* reaction Ru(Me-amd)2(CO)2* → Ru(CH3NC(CH3)NCH2)(Me-amd)(CO)2* + H* on Ru(10-15) precovered with 5.9 Si per nm², 1.69 nm² cell, Me-amd: N,N'-dimethylacetamidinate: harmonic transition-state theory on optB88-vdW//rev-vdW-DF2 (remark: the same calculation in rev-vdW-DF2 missed its lab check on clean surfaces' barriers; an adsorbed state may be short-lived; may be too fast, as any rise to the separated fragments isn't counted) base-10 logarithm of the forward reaction rate constant in s⁻¹ at 200 °C 5.3, base-10 logarithm of the forward reaction rate constant in s⁻¹ at 300 °C 6.8, base-10 logarithm of the forward reaction rate constant in s⁻¹ at 400 °C 7.9
* monoclinic HfO2 (P21/c), Ba on Hf's site next to Ta on Hf's site, net spin 1 μB at charge +2 and 0 μB at charge +1: HISS (remark: such values missed their lab check) Eem for electron capture at q = +2 (vertical, if radiative) 3.96 eV
* In₂O₃:F (Ia-3, [F] = 4.8×10²⁰ cm⁻³, 1.04% of O sites), periodic array of neutral dopants, at the undoped r2SCAN lattice, no spin-orbit coupling: r²SCAN (remark: the same calculation in HSE06 missed its lab check) height of the Fermi level above the valence band top 2.462 eV, increase in the optical gap ΔEg,opt 0.824 eV, electron Drude effective mass 0.330 mₑ, unscreened free-carrier plasma energy 1.41 eV
* hydroxyl-covered (0001) face of alpha-Al₂O₃ bearing 15.3 bridged OH groups per square nanometre, C atom (in a molecule with no bond to the surface; bonded to 2 C and S) of intact adsorbed PhSH, coverage 0.73 per nm²: HSE06 ΔSCF on r²SCAN+rVV10 geometries (remark: not checked against measurements) core-level C 1s binding-energy shift (relative to C bonded to 2 C and S in gaseous PhSH) -1.10 eV
* amorphous In-Ga-Zn-O (In:Ga:Zn = 1:3:6), Zn atom (bonded to 4 O; 3.40 Å from the defect) at interstitial H (charge -1; as a hydroxyl; nearest metals Zn at 2.5 Å, Zn at 2.6 Å, In at 2.7 Å, In at 2.8 Å and In at 3.1 Å): r²SCAN (remark: such values missed their lab check; a learned potential made the glass; metals trap two of the electrons, and in HSE06 such forms are almost never as stable as charge +1) C_Q (e²qQ/h) of ⁶⁷Zn -16.9 MHz, quadrupole asymmetry parameter η 0.19
* C5H5N adsorbed on bare TaC(100), coverage 0.78 per nm², intact: rev-vdW-DF2 min. d(N–Ta), adsorbate N to surface Ta 2.34 Å
* Fe on Ga's site with added H near the interface of amorphous SiO₂ on amorphous InGaZnO₄ (model 2), 4.1 Å into the amorphous InGaZnO4 from interface 1: r²SCAN (remark: one site in one model; includes a wider rearrangement of the stack; an unsure charge correction; not checked against measurements) hydrogen binding energy with respect to interstitial H 5.0 Å into amorphous InGaZnO₄ (positive = bound), Fermi level at the valence-band maximum of amorphous InGaZnO₄ 0.12 eV
* electrode reaction [TiF₂(OH)₃(H₂O)]⁻ + H⁺ + e⁻ ⇄ [TiF₂(OH)₂(H₂O)₂]⁻ (aqueous): r²SCAN-D4/SMD//B3LYP-D4 with no outer waters (remark: the same calculation in ωB97M-V/SMD missed its lab check; the method's mean absolute error on like measurements is 0.26 V) E° vs SHE -1.05 V
* the transition state of the gas-phase silylation Sc(N(CH3)2)3 + SiH4 → Sc(N(CH3)2)2(SiH3) + HN(CH3)2, singlet path: ωB97X-D3(BJ) distance between the H and N atoms of the bond being made 1.43 Å, Mayer bond order of the forming H-N bond 0.28
* amorphous In-Ga-Zn-O (In:Ga:Zn = 2:3:1), H atom (neighbours Ga at 1.63 Å (which has 4 O), Ga at 2.00 Å (5 O); nearest O at 2.41 and 2.53 Å) at an O vacancy with one H 4.0 Å away (charge 0; as H on metal; the missing O was bonded to 2 In and 2 Ga; the metals nearest to the vacant site are In at 1.7 Å, Zn at 1.8 Å, Ga at 2.2 Å, Ga at 3.2 Å and Ga at 3.6 Å): r²SCAN (remark: a learned potential made the glass; it may ionize in a larger cell; this form is never the stable one in HSE06) l = 0 component of the spin population in the atom's PAW augmentation sphere 0.008 electrons
* hydroxylated hexagonal La2O3(0001), with 10.0 OH per nm², O atom (bonded to C; accepting 3 H bonds from O) of intact adsorbed hexafluoroacetylacetone (enol), coverage 0.83 per nm²: r²SCAN ΔSCF on r²SCAN+rVV10 geometries (remark: its lab check passed, but had no case like this; one of several forms of this termination; the surface is metastable, as it has a lower form; the substrate's O line converged slowly; a bond of the surface opens) initial-state component of the O 1s binding energy shift with respect to the substrate line 1.30 eV
* diffusion of the substitutional Cl–Ru-vacancy pair along the Σ3 (112)[11̄0] STGB of CsCl-type RuAl: r²SCAN (remark: not checked against measurements) energy of the defect at the boundary minus that of the same defect in bulk RuAl -1.52 eV